First-principles data

* breaking of the Si-N bond in a cluster model of SiCN, Si(CH3)2(NH2)-NHSiH3, on reaction with H2PO4⁻ in the aqueous phase, 3 further explicit waters, etchant at 1 mol/L, associative path: ωB97M-V/SMD//B3LYP-D4 (remark: this method missed its lab check) relative Gibbs energy of the pre-reactive complex (25 °C, separated reactants as zero) 7.4 kJ mol⁻¹, ΔG‡(TS1) vs. separated reactants (Si–O formation, 25 °C) 40.3 kJ mol⁻¹, relative Gibbs energy of intermediate 1 (adduct, 25 °C, separated reactants = 0) -3.4 kJ mol⁻¹, free energy of the hydrogen-transfer transition state TS2 with respect to the isolated reactants at 25 °C 20.1 kJ mol⁻¹, G_rel of intermediate 2 (adduct, 25 °C, reference: reactants at infinite separation) -5.8 kJ mol⁻¹, Gibbs free energy change from the isolated reactants to transition state 3 (silicon–nitrogen bond scission) at 25 °C 2.6 kJ mol⁻¹
* Si–Si bond rupture in aqueous medium with HF as the etching species (silicon represented by the cluster SiH(SiH3)2–SiH3), 4 further explicit waters, etchant at 1 mol/L, associative path: ωB97M-V/C-PCM//B3LYP-D4 (remark: this method missed its lab check) relative Gibbs energy of the pre-reactive complex (25 °C, separated reactants as zero) 36.7 kJ mol⁻¹, ΔG‡(TS1) relative to separated reactants (Si–F formation + 2 H transfers, 25 °C) 99.5 kJ mol⁻¹, ΔG(separated reactants → intermediate adduct) at 25 °C 98.3 kJ mol⁻¹, Gibbs free energy of TS2 (Si–Si cleavage and H transfer) relative to the separated reactants at 25 °C 128.5 kJ mol⁻¹, free energy of the product complex with respect to the isolated reactants at 25 °C -35.1 kJ mol⁻¹
* H3O⁺-assisted Si–C bond cleavage by HF in the low-k organosilicate cluster model Si(OSiH3)(OH)2-CH3 in aqueous solution, 3 further explicit waters, etchant at 1 mol/L, its parts already together, associative path: ωB97M-V/C-PCM//B3LYP-D4 (remark: this method missed its lab check) relative Gibbs energy of the pre-reactive complex (25 °C, separated reactants as zero) 23.2 kJ mol⁻¹, ΔG‡(TS1) vs. separated reactants (Si–F formation + H transfer, 25 °C) 50.3 kJ mol⁻¹, ΔG(separated reactants → intermediate adduct) at 25 °C 22.3 kJ mol⁻¹, second transition-state free energy at 25 °C for silicon–carbon bond cleavage with 2 hydrogen transfers, referenced to infinitely separated reactants 157.4 kJ mol⁻¹, free energy of the product complex with respect to the isolated reactants at 25 °C -81.7 kJ mol⁻¹
* aqueous-phase rupture of the Ge–Si linkage in Ge(SiH3)3-SiH3, a cluster mimicking SiGe, by OH⁻ in the presence of N(CH3)4⁺, 3 further explicit waters, etchant at 1 mol/L, its parts already together, direct path with no adduct: ωB97M-V/SMD//B3LYP-D4 (remark: this method missed its lab check) relative Gibbs energy of the pre-reactive complex (25 °C, separated reactants as zero) 27.4 kJ mol⁻¹, Gibbs energy with respect to the infinitely separated reactants of the intermediate with the bond cleaved and a new group attached to the centre at 25 °C 113.7 kJ mol⁻¹, free energy of the hydrogen-transfer transition state TS2 with respect to the isolated reactants at 25 °C 127.5 kJ mol⁻¹, free energy of the product complex with respect to the isolated reactants at 25 °C 31.8 kJ mol⁻¹
* HF2⁻ attack on Zn(OH)(H2O)2–OGa(OH)2(H2O) with Zn–O bond rupture in water (molecular model of indium, gallium, zinc or tin oxides such as IGZO or ITO), 3 further explicit waters, etchant at 1 mol/L, a path on which the metal first binds the new group: PBE0-D3(BJ)/SMD//B3LYP-D4 (remark: this method missed its lab check; includes the metal's uptake of water; the metal may hold too few waters; forms with a further bridge, which can be much lower, were left out) relative Gibbs energy of the pre-reactive complex (25 °C, separated reactants as zero) -11.9 kJ mol⁻¹, ΔG‡(TS1) vs. separated reactants (Zn–F formation, 25 °C) 2.9 kJ mol⁻¹, relative Gibbs energy of intermediate 1 (bond intact, new group other than H2O on the metal center, 25 °C, separated reactants = 0) -17.9 kJ mol⁻¹, G_rel(TS2) at 25 °C (Zn–F bond making, isolated reactants = 0) -4.9 kJ mol⁻¹
* F⁻-induced W–O bond scission in the WO3 model cluster WO2(OH)-OWO2OH in water, 4 further explicit waters, etchant at 1 mol/L, a path on which the metal first binds the new group: ωB97M-V/C-PCM//B3LYP-D4 (remark: this method missed its lab check; includes the metal's uptake of water; the metal may hold too few waters; forms with a further bridge, which can be much lower, were left out) relative Gibbs energy of the pre-reactive complex (25 °C, separated reactants as zero) -109.4 kJ mol⁻¹, ΔG‡(TS1) vs. separated reactants (W–F formation + H transfer, 25 °C) -82.1 kJ mol⁻¹, relative Gibbs energy of intermediate 1 (bond intact, new group other than H2O on the metal center, 25 °C, separated reactants = 0) -148.4 kJ mol⁻¹, free energy of the hydrogen-transfer transition state TS2 with respect to the isolated reactants at 25 °C -91.6 kJ mol⁻¹, G(INT2) − G(separated reactants) at 25 °C (bond intact, new non-aqua ligand on the metal) -129.1 kJ mol⁻¹, Gibbs free energy change from the isolated reactants to transition state 3 (tungsten–oxygen bond scission) at 25 °C -110.0 kJ mol⁻¹
* aqueous cleavage of the Si-O bond of Si(OH)2-O in the ring Si(OH)2O(SiH2O)3 (a cluster model of SiO2) by HF with H3PO4, 3 further explicit waters, etchant at 1 mol/L, its parts already together, associative path: r2SCAN-D4/SMD//B3LYP-D4 (remark: this method missed its lab check) relative Gibbs energy of the pre-reactive complex (25 °C, separated reactants as zero) 10.2 kJ mol⁻¹, ΔG‡(TS1) vs. separated reactants (Si–F formation + H transfer, 25 °C) 50.8 kJ mol⁻¹, ΔG(separated reactants → intermediate adduct) at 25 °C 37.0 kJ mol⁻¹, free energy of the product complex with respect to the isolated reactants at 25 °C 3.3 kJ mol⁻¹
* wet-etch reaction in which aqueous HF2⁻ breaks the Si-Si bond of silicon modeled as a Si(OH)3-SiF3 cluster, 3 further explicit waters, etchant at 1 mol/L, associative path: ωB97M-V/SMD//B3LYP-D4 (remark: this method missed its lab check) relative Gibbs energy of the pre-reactive complex (25 °C, separated reactants as zero) 4.4 kJ mol⁻¹, ΔG‡(TS1) vs. separated reactants (Si–F formation, 25 °C) 25.4 kJ mol⁻¹, relative Gibbs energy of intermediate 1 (adduct, 25 °C, separated reactants = 0) -9.3 kJ mol⁻¹, free energy of the Si–Si cleavage transition state TS2 at 25 °C relative to the reactants at infinite separation 8.0 kJ mol⁻¹, relative Gibbs energy ΔG of INT2 (bond cleaved, incoming group bound to the central atom, 25 °C, separated reactants as zero) -26.1 kJ mol⁻¹, Gibbs free energy of the third transition state (Si–O bond formation with 2 H transfers) relative to the separated reactants at 25 °C -12.3 kJ mol⁻¹